First-principles data

Calculations on Sr<sub>2</sub>LaSc<sub>3</sub>Sn<sub>2</sub>O<sub>12</sub> in R3 with hybrid DFT (HSE06) yield an energy of mixing ΔE<sub>mix</sub> (reference states: SrLa<sub>2</sub>SnO<sub>6</sub> and SrSc<sub>2</sub>SnO<sub>6</sub>, both in space group R3) of -23.09 meV per atom.

Calculations on Sr<sub>2</sub>La<sub>3</sub>ScSn<sub>2</sub>O<sub>12</sub> in R3 with DFT (PBEsol) yield an energy of mixing ΔE<sub>mix</sub> (reference states: SrLa<sub>2</sub>SnO<sub>6</sub> and SrSc<sub>2</sub>SnO<sub>6</sub>, both in space group R3) of -23.95 meV per atom.

Calculations on SrLaScSnO<sub>6</sub> in R3 with DFT (r2SCAN) (remark: doubtful: the cell and its end members may not have kept one structure) yield an energy of mixing ΔE<sub>mix</sub> (reference states: SrLa<sub>2</sub>SnO<sub>6</sub> and SrSc<sub>2</sub>SnO<sub>6</sub>, both in space group R3) of -94.54 meV per atom.